DFT results

Calculations on tetragonal Ag$_4$HfTe$_4$ [I$\bar{4}$2m] with r2SCAN yield a modulus of rigidity of 14 GPa and a Young modulus of 37 GPa.

With r2SCAN+rVV10, we obtain for CaBi2Ta2O9 [Cmc21] a modulus of rigidity of 68 GPa and a Young modulus of 162 GPa.

Calculations on orthorhombic BaFeF$_4$ [Cmc2$_1$] with r2SCAN+rVV10 yield a modulus of rigidity of 24 GPa and a Young modulus of 64 GPa.

Calculations on BaCaPb [Pnma] with r2SCAN+rVV10 yield a modulus of rigidity of 19 GPa and a Young modulus of 47 GPa.